Calculated properties

In experiments on CuI (F-43m), the electron affinity is 3 eV. PBE+D3 gives a free-standing 2D crystal of CuI (copper(I) iodide) [P3m1] (4-layer) a conduction band minimum below the vacuum level of 2.85 eV.

HSE06@PBE gives the (010) facet of InGa2Al3As6 [Cm] (12.2 Å thick layer) a conduction band minimum below the vacuum level of 3.97 eV.

HSE06@PBE gives a sheet of SnPtS2Se2 [C2/m] (1 layer) a conduction band minimum below the vacuum level of 4.48 eV.

As measured, Si3N4 (amorphous) has an electron affinity of 2 eV. DFT (LDA) predicts that the (0001) facet of beta-silicon nitride [P63/m] (4.4 Å thick layer) has a conduction band minimum below the vacuum level of 4.86 eV.